Computed values

am-InGaZnO$_4$, Ga atom (bonded to 4 O at 1.82 to 1.87 Å) (the higher in coupling of 2 such), quenched structure 7, no defects / r2SCAN with semicore states (remark: such values missed their lab check; a learned potential made the glass; the sign means little, as η is near 1) / gallium-71 quadrupolar coupling C_Q: 16.6 MHz
am-Ga$_2$O$_3$, Ga atom (bonded to 6 O; 3.77 Å from the defect) at interstitial H (charge -1; as H on metal; nearest metals Ga at 1.6 Å, Ga at 2.1 Å, Ga at 2.8 Å, Ga at 2.8 Å and Ga at 3.5 Å) / LAK on r2SCAN geometries (remark: such values missed their lab check; a learned potential made the glass; usually not the lowest form at this charge; the sign means little, as η is near 1) / gallium-71 quadrupolar coupling C_Q: -18.3 MHz